Simulation summary

At the r2SCAN+rVV10//rev-vdW-DF2 level, the reaction TaF5* → TaF4* + F* on Al-terminated Al3Ta(110) precovered with 2.9 I per nm² (1.4 nm² cell) (remark: the same calculation in rev-vdW-DF2 missed its lab check on clean surfaces' barriers) shows a reverse activation barrier from the separately adsorbed products of 0.13 eV, a transition-state energy referenced to the vapor-phase reactant of -2.34 eV and a difference in gas-referenced transition-state energy between the covered and clean surfaces (covered − clean) of 0.08 eV. According to RPBE//rev-vdW-DF2, the loss of one H atom from adsorbed N$_{2}$H$_{4}$ to the Mo(321) surface, leaving NH$_{2}$NH* and H*, at a CH$_{2}$CHCH$_{2}$ precoverage of 2.7 per nm² (in-plane cell area 1.11 nm²) has a reverse activation barrier from the separately adsorbed products of 1.32 eV and a difference in gas-referenced transition-state energy between the covered and clean surfaces (covered − clean) of 0.60 eV. According to optB88-vdW//rev-vdW-DF2, the reaction Si2H6* → 2 SiH3* on Ru/Si-terminated CsCl-type RuSi(110) precovered with 6.2 CO per nm² (in-plane cell area 0.97 nm²) (remark: the same calculation in rev-vdW-DF2 missed its lab check on clean surfaces' barriers) has a reverse activation barrier from the separately adsorbed products of 2.05 eV, a transition-state energy referenced to the vapor-phase reactant of 0.12 eV and a difference in gas-referenced transition-state energy between the covered and clean surfaces (covered − clean) of 1.81 eV. At the RPBE//rev-vdW-DF2 level, the reaction Rh(Cp)* → Rh(cyclo[CCHCHCHCH])* + H* on Al/Rh-terminated RhAl(110) precovered with 2.0 Al(CH3) per nm² (in-plane cell area 1.01 nm²) (remark: an adsorbed state may be short-lived) shows a reverse activation barrier from the separately adsorbed products of 0.57 eV. According to optB88-vdW//rev-vdW-DF2, the dissociation of adsorbed Si$_{2}$H$_{6}$ into adsorbed SiH$_{3}$SiH$_{2}$ and H on F-precovered Ir(211) (12.8 F atoms per nm²) (in-plane cell area 1.09 nm²) (remark: the same calculation in rev-vdW-DF2 missed its lab check on clean surfaces' barriers; the layer rearranges into a higher form than its reference, and a lower one may exist; an adsorbate has partly split; an adsorbed state may be short-lived; the barrier may be too low, as DFT didn't follow the whole path; an earlier saddle may be higher) has a reverse activation barrier from the separately adsorbed products of 1.12 eV. At the rev-vdW-DF2 level, the reaction Al(CH3)* → Al* + CH3* on Al-terminated Al3Ti(110) precovered with 10.7 C per nm² (in-plane cell area 1.4 nm²) (remark: this method missed its lab check on clean surfaces' barriers; the surface itself rearranges; the layer rearranges into a lower form than its reference; the layer has a lower arrangement that the search missed; the saddle has no imaginary mode on a rigid slab; may include a further rebuilding of the surface) shows a reverse activation barrier from the separately adsorbed products of 0.78 eV. According to RPBE//rev-vdW-DF2, cleavage of SiH$_{3}$Cl* into SiH$_{2}$Cl* + H* on a NbSi$_{2}$(10-12) slab terminated by Si and pre-covered by 3.9 N(CH$_{3}$)$_{2}$ per nm² (in-plane cell area 1.53 nm²) (remark: the layer rearranges into a higher form than its reference, and a lower one may exist) has a reverse activation barrier from the separately adsorbed products of 0.79 eV. At the rev-vdW-DF2 level, the reaction Si$_{3}$H$_{8}$* → SiH$_{3}$SiH$_{2}$* + SiH$_{3}$* on Ni/Si-terminated NiSi(111) precovered with 1.9 acac per nm² (1.54 nm² cell, acac: acetylacetonate) (remark: this method missed its lab check on clean surfaces' barriers; the surface itself rearranges; only an estimate, as no saddle converged) shows a reverse activation barrier from the separately adsorbed products of 1.89 eV and a transition-state energy referenced to the vapor-phase reactant of 0.20 eV.